First-principles data

We ran r2SCAN on r2SCAN+rVV10 geometries on the reaction Hf-O + H2 → Hf-H + H-O of one molecule with one Hf-O bond in amorphous Hf2Si2O5N2 (at one 1.96 Å bond picked for a low transition state, with the attacked Hf bonded to 4 O and 2 N, and the leaving O to 1 Si and 1 Hf at an angle of 131° to the bond) (remark: the same calculation in r2SCAN+rVV10 missed its lab check on reaction energies; a learned potential made the glass; other bonds change too; the search is unsure in glasses with a metal; the attacked bond doesn't fully break) and found that its reaction energy ΔE referenced to the isolated molecule and the bare glass, negative if favorable is 0.95 eV. When the AlHI2* → AlI2* + H* step on Al-terminated D0₂₃-ZrAl3(110) is calculated with optB88-vdW//rev-vdW-DF2 (remark: this method puts whole depositions too far uphill), the reaction energy for separately adsorbed reactants and products is 0.17 eV. We ran HSE06-D3(BJ)//r2SCAN+rVV10 on the etch step *OH + *OH → *O + H2O(g) (H2O forming from OH and a neighbouring OH; once the site has reacted with 2 HF) on bare monoclinic HfO2(-111) (1.31 nm² cell) (remark: not checked against measurements; the initial surface may have a lower form; the reference surface relaxed to a lower form) and found that its reaction energy with the adsorbed products as the final state is 1.24 eV. We ran r2SCAN+rVV10//rev-vdW-DF2 on the reaction SiH3CH3* → SiH2CH3* + H* on Si-terminated Mo3Si(110) precovered with 11.1 C per nm² (1.35 nm² cell) (remark: not checked against measurements; the surface itself rearranges; the layer rearranges into a lower form than its reference; an adsorbed state may be short-lived; it may split as it lands; the layer has a lower arrangement that the search missed; may include a further rebuilding of the surface) and found that its reaction energy for separately adsorbed reactants and products is -0.83 eV.